Computed values

AMSET (on r2SCAN's bands) gives As<sub>2</sub>SO<sub>8</sub> (#9) (wavelength: 266, thickness: 1200, diameter: 40, bias: 3, gap: HSE06, bands: semilocal) a μ<sub>e</sub> in the photodiode of 26.4 cm² V⁻¹ s⁻¹ and a hole mobility in the photodiode of 4.0 cm² V⁻¹ s⁻¹.